First-principles data

We ran rev-vdW-DF2//r²SCAN+rVV10 on the reaction Ru(EtCp)(NC4H4) → Ru(EtCp)* + NC4H4* (Ru(EtCp)(NC4H4) = (ethylcyclopentadienyl)(pyrrolyl)ruthenium) at a full inhibitor layer of butanethiol (bound by BuSH → C4H9S* + ½ H2; 5.6 per nm²) on clean TiN(100) surface (1.78 nm² periodic slab model) (remark: not checked against measurements; from a constrained structure, not a true saddle; its electronic state is in doubt; the inhibitors move aside, over an unknown barrier; the reference layer relaxed to a lower form) and found that its energy barrier with respect to the adsorbed state is 7.13 eV.
We ran HSE06-D3(BJ)//r²SCAN+rVV10 on the reaction WF5* + H2 → WHF4* + HF on a-HfO$_2$ (6.7 OH/nm²) bearing O-WF$_5$* from O-H* + WF$_6$ → O-WF$_5$* + HF (1.19 nm² periodic slab model) (remark: not checked against measurements; one patch of a glass that a learned potential made; the precursor's own reaction is doubtful) and found that its energy barrier with respect to the adsorbed state is 1.69 eV, its transition-state energy referenced to the reactants at infinite separation is 1.54 eV, its reaction energy before product desorption, relative to the separated reactants is 0.33 eV, its reaction energy between isolated reactants and isolated products is 0.64 eV and its product desorption energy is 0.31 eV.